Simulation summary

Calculations on one impact of a neutral 25 eV Xe atom on initially clean Si(100)-p(2×2) buckled-dimer surface with Cl at a coverage of 10.2 × 10¹⁴ cm⁻² (0° incidence, line of flight 1.55 Å from Cl located 0.7 Å under the top and 1.81 Å from Cl located 1.9 Å under the top, surface temperature 0 K, depths relative to the host's highest atom, below positive) with r²SCAN molecular dynamics (remark: one trajectory, not a mean) yield a r(projectile–nearest atom) at t = 74.1 fs of 2.37 Å, a r(projectile–nearest atom) at t = 159.6 fs of 2.69 Å, a r(projectile–nearest atom) at t = 321.6 fs of 2.92 Å, a r(projectile–nearest atom) at t = 474.6 fs of 3.31 Å and a r(projectile–nearest atom) at t = 582.6 fs of 4.16 Å.